Computed values

gas-phase dissociative ionization e⁻ + 1,3-C4F6 → CF2CFCCF2 + F⁺ + 2 e⁻, parent molecule: hexafluoro-1,3-butadiene | PBE0-D3(BJ)//ωB97X-D3(BJ) | thermochemical threshold at 0 K: 21.87 eV
gas-phase dissociative ionization e⁻ + SiHMe2Cl → SiHMe2⁺ + Cl + 2 e⁻ | B2GP-PLYP-D3(BJ)//ωB97X-D3(BJ) (remark: not checked against measurements) | thermochemical threshold at 0 K: 11.54 eV